Within r2SCAN+rVV10, a surface Hf atom (bonded to 3 O and 4 F, and to O of the adsorbate; 2.1 Å below the adsorbate-free surface's top heavy atom) beside intact adsorbed EtOH on fluorinated monoclinic HfO2(-111), with 18.3 F per nm² (coverage 0.76 per nm²) (remark: the surface is metastable, as it has a lower form; a bond of the surface opens) is found to have a smallest bond length d(Hf–O) of 1.96 Å, a longest Hf–O bond length of 2.30 Å, a smallest bond length d(Hf–F) of 2.04 Å, a longest Hf–F bond length of 2.42 Å and a bond length between surface Hf and adsorbate O of 2.23 Å.